Computed values

| formula | system | functional | net unpaired spin on all carbon atoms combined [electrons] | net unpaired spin on all silicon atoms combined [electrons] |
|---|---|---|---|---|
| 4H-carborundum | antisite silicon on the carbon sublattice (SiC), 4H, defect at C(k), charge state +1 with S = 1/2, symmetry close to C1 | PBEsol on HSE06 geometries | 0.57 | 0.43 |